{"compound": "Sr2YTaO6", "space_group": "P21/c", "system": "Hf substituting for Ta, 1 in 4", "method": "PBEsol", "total magnetic moment per cell [μB]": 1, "maximum atom-resolved spin moment [μB]": 0.120}
{"compound": "CdI2-type silicon disulfide", "system": "Ru-for-Si substitution, 1 in every 9 substituted", "method": "PBEsol", "remark": "doubtful: the moment doesn't fit the electron count, so bands are partly filled on this k-mesh", "total magnetic moment per cell [μB]": 1.84, "maximum atom-resolved spin moment [μB]": 1.029}
{"compound": "clinopyroxene NaMnGe2O6", "system": "N-for-O substitution (4-fold site), 8.33% N-doped", "method": "r2SCAN", "total magnetic moment per cell [μB]": 7, "maximum atom-resolved spin moment [μB]": 3.457}
{"compound": "HfO2", "space_group": "P42/nmc", "system": "V substituting for Hf, 6.25% V", "method": "TASK", "total magnetic moment per cell [μB]": 1, "maximum atom-resolved spin moment [μB]": 1.022}
{"compound": "Cd4HgS4Se", "space_group": "P1", "system": "Bi-for-S substitution (site 4 of 4), 1 in every 12 substituted", "method": "r2SCAN", "total magnetic moment per cell [μB]": 1, "maximum atom-resolved spin moment [μB]": 0.271}
{"compound": "Sr2CoZnO2Se2", "space_group": "Cm", "system": "F-for-O substitution (next to 1 Zn), 1 in every 8 substituted", "method": "PBEsol", "remark": "doubtful", "total magnetic moment per cell [μB]": 0.020, "maximum atom-resolved spin moment [μB]": 1.840}
{"compound": "cadmium indate", "space_group": "I41/amd", "system": "W-for-Cd substitution, 1 in every 4 substituted", "method": "WC", "remark": "doubtful: the moment doesn't fit the electron count, so bands are partly filled on this k-mesh", "total magnetic moment per cell [μB]": 1.889, "maximum atom-resolved spin moment [μB]": 0.727}
{"compound": "K2BC3N3", "space_group": "Fdd2", "system": "Se-for-N substitution (4-fold site), 1 in every 12 substituted", "method": "LDA", "total magnetic moment per cell [μB]": 1, "maximum atom-resolved spin moment [μB]": 0.601}
{"compound": "chalcopyrite-type zinc tin antimonide", "system": "Nb-for-Sn substitution, 1 in every 8 substituted", "method": "r2SCAN", "total magnetic moment per cell [μB]": 1, "maximum atom-resolved spin moment [μB]": 0.860}
{"compound": "InGa2Al3P6", "space_group": "P3m1", "system": "neutral P vacancy (next to 3 Al and 1 Ga), 48-atom cell", "method": "r2SCAN", "remark": "doubtful", "total magnetic moment per cell [μB]": 1}
{"compound": "pyrite-type lead dioxide", "system": "Ag-for-Pb substitution, 1 in every 8 substituted", "method": "mBEEF", "total magnetic moment per cell [μB]": 0.969, "maximum atom-resolved spin moment [μB]": 0.307}
{"compound": "Hf3SnO8", "space_group": "P2", "system": "P substituting for O (site 1 of 4), 1 in 16", "method": "PBEsol", "total magnetic moment per cell [μB]": 0.989, "maximum atom-resolved spin moment [μB]": 0.180}
{"compound": "TlCrC2O6", "space_group": "R-3", "system": "neutral Cr interstitial, periodic cell with 30 atoms", "method": "r2SCAN+rVV10", "total magnetic moment per cell [μB]": 15, "maximum atom-resolved spin moment [μB]": 3.626}
{"compound": "Tl2TiFCl4", "space_group": "P4/mmm", "system": "neutral F monovacancy, periodic cell with 32 atoms", "method": "r2SCAN", "total magnetic moment per cell [μB]": 5, "maximum atom-resolved spin moment [μB]": 1.026}
{"compound": "ordered Zr0.25Ti0.75O2", "space_group": "P-4m2", "system": "neutral Ti monovacancy (site 1 of 2), periodic cell with 48 atoms", "method": "r2SCAN", "total magnetic moment per cell [μB]": 4, "maximum atom-resolved spin moment [μB]": 0.818}
{"compound": "B1 chromium nitride", "system": "Mg-for-Cr substitution, 1 in every 16 substituted", "method": "PBEsol", "remark": "not the ground state; doubtful", "total magnetic moment per cell [μB]": 28.16}
{"compound": "ilmenite-type zinc metasilicate", "space_group": "R-3", "system": "Cu-for-Si substitution, 1 in every 8 substituted", "method": "DD-r2SCANH", "total magnetic moment per cell [μB]": 1, "maximum atom-resolved spin moment [μB]": 0.994}
{"compound": "Ti3FePd12", "space_group": "P-6m2", "system": "neutral Pd monovacancy (next to 2 Fe, 8 Pd and 2 Ti), periodic cell with 48 atoms", "method": "MS0", "total magnetic moment per cell [μB]": 13.9, "maximum atom-resolved spin moment [μB]": 3.580}
{"compound": "RuTlF6", "space_group": "R-3", "system": "Ir-for-Ru substitution, 1 in every 4 substituted", "method": "r2SCAN", "total magnetic moment per cell [μB]": 11, "maximum atom-resolved spin moment [μB]": 1.824}
{"compound": "Sc4In3N7", "space_group": "Imm2", "system": "neutral H at an interstitial site, periodic cell with 28 atoms", "method": "optB88-vdW", "remark": "doubtful", "total magnetic moment per cell [μB]": 0.032, "maximum atom-resolved spin moment [μB]": 0.006}
{"compound": "CdZn7S6Se2", "space_group": "P3m1", "system": "neutral Zn vacancy (site 4 of 7), 48-atom cell", "method": "DD-r2SCANH", "remark": "doubtful: differences from other cells or methods may come from unequal k-meshes, smearings or other settings", "total magnetic moment per cell [μB]": 0.000, "maximum atom-resolved spin moment [μB]": 0.000}
{"compound": "tribarium silicate", "space_group": "I4/mcm", "system": "Au-for-Si substitution, 1 in every 4 substituted", "method": "r2SCAN", "total magnetic moment per cell [μB]": 1, "maximum atom-resolved spin moment [μB]": 0.248}
{"compound": "MgZn2O3", "space_group": "P-3m1", "system": "neutral Zn vacancy (site 2 of 2), 48-atom cell", "method": "r2SCAN+rVV10", "total magnetic moment per cell [μB]": 2, "maximum atom-resolved spin moment [μB]": 0.189}
{"compound": "ilmenite nickel titanate", "system": "Mn-for-Ti substitution, 25% Mn-doped", "method": "LAK", "remark": "not the ground state; doubtful: the moment doesn't fit the electron count, so bands are partly filled on this k-mesh", "total magnetic moment per cell [μB]": 8.453, "maximum atom-resolved spin moment [μB]": 1.664}